Computed values

According to PBEsol with a finer k-mesh on r²SCAN+rVV10 geometries, a shorted capacitor of polar (Pca21) Hf0.5Zr0.5O2 (001) between Ti-ended TiN(111) electrodes (8 cation planes thick, ordered alloy, rock-salt TiN strained to fit the film, abrupt single-domain model, polarization counted from cubic fluorite, with Mo in place of the metal of the electrode's first plane at its top interface) (remark: not checked against measurements) has an areal energy difference ΔE/A (polarised up minus polarised down) of -1.06 J m⁻².

At the PBEsol with a finer k-mesh on r²SCAN+rVV10 geometries level, a shorted capacitor of wurtzite Al0.67Sc0.33N (0001) between Mo(110) electrodes (8 cation planes thick, ordered alloy with zigzag chains of the rarer cation, bcc Mo strained to fit the film, abrupt single-domain model, with Ru in place of the metal of the electrode's first plane at its top interface) (remark: not checked against measurements; an electrode reconstructed) shows an areal energy difference ΔE/A (polarised up minus polarised down) of -0.77 J m⁻².